Simulation summary

[r²SCAN] Nd2O3 in I4/mmm: formation energy = -3.11 eV per atom [lab value: Nd2O3 (P-3m1): formation enthalpy -1783 kJ/mol (298 K)]
[r²SCAN] YAl3O6 in P2_1/c, non-spin-polarized: volume = 9.7 Å³ per atom
[r²SCAN] NbO2F in Pc: net magnetic moment = 0.00 μB per atom
[r²SCAN] Ca3CSe in Cm: density = 2.60 g/cm³, energy above competing phases = 43 meV/atom, cohesive energy = 4.26 eV/atom, states at Fermi level = 0.34 per eV per atom
[r²SCAN] In2WO3 in P-1: volume = 16.2 Å³ per atom
[r²SCAN] MoSi3 in P21/m: formation energy = -0.24 eV per atom
[r²SCAN] (02-21) V12Cu3Ga4AlN4 surface in R3: surface energy = 2.52 J/m²
[r2SCAN+U+rVV10] Ni2Fe10O15(SeO3)2 in R32: net magnetic moment = 0.00 μB per atom
[r2SCAN+U+rVV10] FeZrF7 in P4_2/n: computed band gap = 3.85 eV
[r²SCAN] NbVSe8 in P422: formation energy = -0.51 eV per atom
[r²SCAN] LiMnN in P4/nmm: computed least direct gap = 0.96 eV
[r²SCAN] LiCa3IrO6 in R-3c: largest atomic moment = 0.78 μB, magnetisation = 0.00 T
[r²SCAN] InPaO4 in P2/c: formation energy = -3.01 eV per atom
[r²SCAN] FeBe2B2 in C2/m: volume = 8.2 Å³ per atom
[r2SCAN+rVV10] NaCd4BiAs4 in P2/m: density = 6.71 g/cm³, energy above competing phases = 24 meV/atom, cohesive energy = 2.34 eV/atom
[HSE06] Li2AgSiO4 in I-42m: computed least direct gap = 1.73 eV